Q: What does PBEsol give for the (001) facet of tetragonal CaNi4Si6 (I-42m) (4.2 Å thin film)?
A: The specific surface energy is 1.66 J/m².